Simulation summary

[DFT (r2SCAN)] Ru (P63/mmc) (remark: not checked against measurements): ballistic conductance per cross-sectional area of the bulk crystal for [2-1-10] transport at 300 K = 1.46 ×10¹⁵ S/m²
[r2SCAN-D4//ωB97X-D3(BJ)] gas-phase dissociative electron attachment e⁻ + Zn(NMe2)2 → Zn(NMe2) + NMe2⁻ (remark: not checked against measurements): minimum energy thermochemically required for the reaction at 0 K = 2.33 eV
[DFT (r2SCAN)] amorphous InGaZnO4 generated with a cooling rate of 270 K/ps, Ga atom (neighbours O at 1.80, 1.81, 1.87 and 1.88 Å; nearest metal Zn at 2.91 Å; 2.34 Å from the defect) at interstitial H (charge +1; as a hydroxyl; nearest metals Ga at 2.3 Å, Ga at 2.7 Å, Zn at 2.7 Å, In at 2.8 Å and Zn at 3.0 Å) (remark: not checked against measurements; a learned potential made the glass; without the cell's charged background, about 0.2 eV higher per unit of positive charge; with the core hole its sign may differ): initial-state Ga 1s core-level binding energy shift relative to the Ga average in the defect-free film = 0.40 eV, change in the atom's initial-state Ga 1s binding energy on introducing the defect = 0.52 eV
[r2SCAN+rVV10] Si(001)-(2×1):Cl, reaction BH3(g) + Cl* → BH2* + HCl(g) (exchange with a surface group; the two bonds swap partners) at a surface Ge atom next to Si, 2.36 nm² cell: change in the supercell dipole moment along the outward surface normal from the pre-reaction surface to the TS = 0.11 e Å, Hirshfeld atomic charge q of the Ge reaction center at the transition state = 0.07 e, Hirshfeld atomic charge q of the Cl reaction center at the transition state = -0.21 e, Hirshfeld atomic charge q of the B reaction center at the transition state = -0.02 e, Hirshfeld atomic charge q of the H reaction center at the transition state = 0.01 e, outward dipole moment change Δμ per cell after the reaction step, relative to the surface before it, excluding any gas-phase product = 0.14 e Å
[DFT (r2SCAN)] non-crystalline In–Ga–Zn oxide with [In]:[Ga]:[Zn] = 3:1:1, O atom (bonded to 2 In and 2 Zn; 3.07 Å from the defect) at interstitial H (charge +1; as a hydroxyl; nearest metals In at 2.5 Å, Zn at 2.6 Å, In at 2.8 Å, In at 2.8 Å and Zn at 2.8 Å) (remark: not checked against measurements; a learned potential made the glass; includes a lasting rearrangement of the glass; without the cell's charged background, about 0.2 eV higher per unit of positive charge; with the core hole its sign may differ): initial-state O 1s core-level binding energy shift relative to the O average in the defect-free film = 0.03 eV, change in the atom's initial-state O 1s binding energy on introducing the defect = -0.28 eV
[ωB97M-V//r2SCAN+rVV10] amorphous Al2O3 film surface carrying 7.2 fluorine atoms per nm², reaction Al(NMe2)2* + F* → Al vacancy + AlF(NMe2)2(g) at a top Al atom (originally bonded to 2 O and 2 F), 1.11 nm² cell (remark: not checked against measurements; a state may be metastable; one patch of a glass that a learned potential made; the surface is metastable, as it has a lower form): desorption energy (E_des) of the etch product = 2.99 eV
[r2SCAN ΔSCF on r2SCAN+rVV10 geometries] (101) surface of α-cristobalite SiO2 with a single-silanol density of 4.9 nm⁻², O atom (in C5MoO5; bonded to C; accepting an H bond from O; one of 4 alike) of the adsorbed product of the step Mo(CO)6 → Mo(CO)5* + CO, coverage 0.61 per nm² (remark: its lab check passed, but had no case like this; the product may have lower forms): EB(O 1s) (adsorbate-free surface E_vac = 0, calibrated to one experimental line) = 538.74 eV, O 1s core-level shift with respect to the substrate line = 0.77 eV, ΔBE_initial(O 1s) vs. substrate peak = 1.59 eV, final-state contribution to the O 1s core-level shift relative to the substrate peak = -0.82 eV
[RPBE//rev-vdW-DF2] reaction Mo(N(CH3)2)4* → Mo(N(CH3)2)3* + N(CH3)2* on Si-terminated tetragonal MoSi2(112) precovered with 3.6 N(CH3)2 per nm², 1.65 nm² cell (remark: the clean surface's value is doubtful; DFT didn't follow the whole path; it binds differently on the clean surface): coverage-induced shift of the transition-state energy from its clean-surface value, both relative to the gas phase = 6.17 eV
[ωB97M(2) with measured sublimation enthalpies] solid rhodium formation via Rh(CH2CHCH2)3(g) + 3/2 CH3CH(CH3)OH(g) → Rh(s) + 3/2 CH3C(CH3)O(g) + 3 CH3CHCH2(g) (remark: the same calculation in ωB97M-V missed its lab check): reaction enthalpy at 298 K = -0.84 eV
[rev-vdW-DF2] H-covered Ge(001)-2×1, band of the bend of H bonded to two Ge (mixed with the bend of GeH bonded to two Ge; the lower in wavenumber of 2 such; one mode per cell) at the reacting site after the step H* + H* → H2(g) (with both atoms from the first of two neighbouring top atoms that aren't dimerised (GeH-H and GeH-H); each site atom also has an outer H), 2.6 nm² cell (remark: not checked against measurements; the product may have lower forms): infrared band strength per cell for out-of-plane polarisation = 0.0 km/mol
[ωB97M-V//ωB97X-D3(BJ)] Ga(SiH3)3⁺ → Ga(SiH3)2⁺ + SiH3 (gas phase) (remark: not checked against measurements): reaction energy for dissociation at 0 K = 0.80 eV
[DFT (PBEsol)] (10-13) twin boundary of WC-structured TaN (remark: not checked against measurements): GBE (grain boundary energy) = 2.233 J m⁻²
[PBEsol + SOC + Landauer transport] Σ17 (334)[1-10] symmetric tilt grain boundary in bcc Ta (remark: the same calculation in r2SCAN missed its lab check; may include another fault beside the boundary; a lower structure may exist): specific resistance = 0.640 fΩ m², ⟨R⟩, average electron reflection probability = 52.9 %, ballistic Landauer conductance per unit area = 0.8270 ×10¹⁵ S/m²
[RPBE//rev-vdW-DF2] reaction Ti(N(CH3)2)2(NH2)(Cp)* → Ti(N(CH3)2)2(Cp)* + NH2* on N/Ti-terminated TiN(100) (remark: this method puts whole depositions too far uphill): reaction energy with each species adsorbed separately = -0.15 eV
[DFT (r2SCAN)] Al occupying one Hf lattice site in an orthorhombic-phase Hf0.5Zr0.5O2 stack with TiN(111) top and bottom electrodes and excess O at an areal density of 5.6 nm⁻², 3.1 Å from the electrode's outer plane at interface 1, in the orthorhombic Hf0.5Zr0.5O2, at a site bonded to 7 O, 6.3×10¹³ per cm² (remark: one site in one model; the oxide holds a little charge at the Fermi level; only its sign was checked against measurements): ΔΦB,n (> 0 when the effective work function increases) = 0.14 eV
[ωB97M-V/SMD//B3LYP-D4] third transition state in the aqueous cleavage of the Si-N bond of SiF3-NHSiH3 (a cluster model of silicon nitride) by HF with HCl, 3 further explicit waters, etchant at 1 mol/L, its parts already together, associative path; at this point: Si-O forms and H transfer: Wiberg bond index of the Si–N bond to the leaving group = 0.48, central Si atomic charge (IAO) = 2.05 e, leaving-nitrogen IAO charge = -0.95 e, Wiberg bond index of the forming Si–O bond = 0.04